Computed values

Task: estimate the r²SCAN+rVV10//rev-vdW-DF2 result for the reaction Ru(cyclo[C(CHCH3)CHCHCHCHCH])* → Ru* + cyclo[C(CHCH3)CHCHCHCHCH]* on Ru(0001) (remark: the same calculation in rev-vdW-DF2 missed its lab check).
Answer: forward activation barrier from the adsorbed reactant 0.42 eV

Task: estimate the r²SCAN+rVV10//rev-vdW-DF2 result for the dissociation of adsorbed NO into adsorbed N and O on Al/Ir-terminated IrAl(110) (remark: the same calculation in rev-vdW-DF2 missed its lab check).
Answer: forward activation barrier from the adsorbed reactant 0.45 eV

Q: What does rev-vdW-DF2 give for MoOCl4(ads) → MoCl4(ads) + O(ads) on the Mo(321) surface (remark: this method missed its lab check; it probably has a faster way to split; only an estimate, as no saddle converged; further bonds break past the saddle)?
A: The forward activation barrier from the adsorbed reactant is 0.28 eV and the transition-state energy referenced to the vapor-phase reactant is -6.59 eV.

Task: estimate the r²SCAN+rVV10//rev-vdW-DF2 result for the reaction HBr* → Br* + H* on Si/Ti-terminated C54-TiSi2(131) (axes a < b < c) (remark: the same calculation in rev-vdW-DF2 missed its lab check; the saddle is mainly another motion than the bond's breaking).
Answer: forward activation barrier from the adsorbed reactant 0.02 eV and transition-state energy referenced to the vapor-phase reactant -0.20 eV

Task: estimate the RPBE//rev-vdW-DF2 result for the surface reaction CH3C(CH)O_ads → CH3CCH_ads + O_ads on TiN(100), N/Ti termination.
Answer: forward activation barrier from the adsorbed reactant 1.47 eV

Q: What does optB88-vdW//rev-vdW-DF2 give for Ir(acac)(CO)* → Ir(CO)* + acac* on Ir(211) (acac: acetylacetonate) (remark: the same calculation in rev-vdW-DF2 missed its lab check; the barrier may be too low, as DFT didn't follow the whole path)?
A: The forward activation barrier from the adsorbed reactant is 0.32 eV.

Q: What does rev-vdW-DF2 give for the elementary step star-C4(ads) → CCC(ads) + C(ads) on the Si termination of TaSi2(10-12) (star-C4: three bare carbon atoms around a fourth) (remark: this method missed its lab check; the surface itself rearranges)?
A: The forward activation barrier from the adsorbed reactant is 0.89 eV.

Q: What does optB88-vdW//rev-vdW-DF2 give for the decomposition of the HI adsorbate to H and I adatoms on silicon-terminated tetragonal WSi2(112) (remark: the same calculation in rev-vdW-DF2 missed its lab check)?
A: The forward activation barrier from the adsorbed reactant is 0.04 eV and the transition-state energy referenced to the vapor-phase reactant is -0.33 eV.

Q: What does rev-vdW-DF2 give for the reaction Al(CH3CH(CH2)CH3)2(Me-amd)* → Al(CH3CH(CH2)CH3)(Me-amd)* + CH3CH(CH2)CH3* on Al-terminated θ-CuAl2(001) (Me-amd: N,N'-dimethylacetamidinate) (remark: this method missed its lab check)?
A: The forward activation barrier from the adsorbed reactant is 0.70 eV and the transition-state energy referenced to the vapor-phase reactant is -1.22 eV.

Task: estimate the RPBE//rev-vdW-DF2 result for SiF3N(CH3)2(ads) → N(CH3)2(ads) + SiF3(ads) on hexagonal MoSi2(10-11) (Si termination) (remark: the saddle is mainly another motion than the bond's breaking; the reactant is unbound in this method, so this means little).
Answer: forward activation barrier from the adsorbed reactant 0.82 eV

Q: What does optB88-vdW//rev-vdW-DF2 give for NbBr5* → NbBr4* + Br* on the Si-terminated NbSi2(10-12) surface (remark: the same calculation in rev-vdW-DF2 missed its lab check; it probably has a faster way to split)?
A: The forward activation barrier from the adsorbed reactant is 0.13 eV and the transition-state energy referenced to the vapor-phase reactant is -2.61 eV.

Task: estimate the optB88-vdW//rev-vdW-DF2 result for CNH2(ads) → CNH(ads) + H(ads) on HfSi(210) (Si termination, b < c < a setting) (remark: the same calculation in rev-vdW-DF2 missed its lab check).
Answer: forward activation barrier from the adsorbed reactant 1.20 eV

Q: What does r²SCAN+rVV10//rev-vdW-DF2 give for the elementary step CH3CH2CH3* → CH3CH2CH2* + H* on the Si-terminated (011) surface of IrSi (axes b < a < c) (remark: the same calculation in rev-vdW-DF2 missed its lab check)?
A: The forward activation barrier from the adsorbed reactant is 0.92 eV and the transition-state energy referenced to the vapor-phase reactant is 0.52 eV.

Q: What does optB88-vdW//rev-vdW-DF2 give for the reaction CH3CH2CH2* → CH3CHCH2* + H* on Cu(111) (remark: the same calculation in rev-vdW-DF2 missed its lab check)?
A: The forward activation barrier from the adsorbed reactant is 0.70 eV.

Task: estimate the r²SCAN+rVV10//rev-vdW-DF2 result for the surface reaction COOH_ads → CO2_ads + H_ads on CoSi2(110), Co/Si termination (remark: the same calculation in rev-vdW-DF2 missed its lab check).
Answer: forward activation barrier from the adsorbed reactant 1.02 eV

Task: estimate the r²SCAN+rVV10//rev-vdW-DF2 result for the reaction Rh(acac)(CO)2* → Rh(CO)2* + acac* on Rh(111) precovered with 3.8 NH per nm² (1.57 nm² cell, acac: acetylacetonate) (remark: the same calculation in rev-vdW-DF2 missed its lab check on clean surfaces' barriers; the slab's lower magnetic state isn't used).
Answer: forward activation barrier from the adsorbed reactant 1.01 eV, transition-state energy referenced to the vapor-phase reactant -2.45 eV and transition-state destabilisation relative to the clean surface, both energies referenced to the gas (positive = less stable) 0.54 eV